First-principles data

formula	space group	system	theory	result
dinickel silicide	Pnma, No. 62	Co2Si structure with b < a < c, under uniaxial tensile stress in the [001] direction	r2SCAN meta-GGA	strain energy at 15% tensile strain 98.7 meV/atom; strain energy at 17.5% tensile strain 122.1 meV/atom; strain energy at 18.3% tensile strain 129.8 meV/atom; strain energy at 18.8% tensile strain 134.0 meV/atom; strain energy at 19.1% tensile strain 137.0 meV/atom
step CH3CH(CH3)OH* → CH3CH(CH2)OH* + H* on TMM-precovered Ru(0001) (2.9 TMM/nm²)	-	1.02 nm² cell, tmm: trimethylenemethane	RPBE//rev-vdW-DF2	transition-state energy referenced to the vapor-phase reactant 2.86 eV